{"compound": "TiPo", "space_group": "P63/mmc", "method": "HSE06", "remark": "without LO-TO splitting", "top optical phonon [cm-1]": 232}
{"compound": "tetragonal MgZrCuRh", "space_group": "P4̄2m, #111", "method": "PBEsol", "remark": "without LO-TO splitting", "top optical phonon [cm-1]": 296}
{"compound": "triclinic C₂₀H₁₈F₂N₂O₄", "space_group": "P1̄, #2", "system": "external pressure of 1 GPa", "method": "PET-OMat-S+D3(BJ) (machine-learned potential)", "remark": "doubtful; without LO-TO splitting", "top optical phonon [cm-1]": 3174}
{"compound": "cubic YBi", "space_group": "Pm3̄m, #221", "method": "LDA", "remark": "without LO-TO splitting", "top optical phonon [cm-1]": 106}
{"compound": "tetragonal Fe₃MnNi₁₂", "space_group": "P4/mmm, #123", "method": "PET-OMat-S (machine-learned potential)", "remark": "without LO-TO splitting", "top optical phonon [cm-1]": 284}
{"compound": "YPt2Ge2", "space_group": "P4/nmm", "method": "PBEsol", "remark": "without LO-TO splitting", "top optical phonon [cm-1]": 266}
{"compound": "SnF4", "space_group": "C2/c", "system": "at 3 GPa", "method": "HSE06+D3", "remark": "without LO-TO splitting", "top optical phonon [cm-1]": 565}
{"compound": "cubic TaCu", "space_group": "Pm3̄m, #221", "method": "PBEsol", "remark": "without LO-TO splitting", "top optical phonon [cm-1]": 152}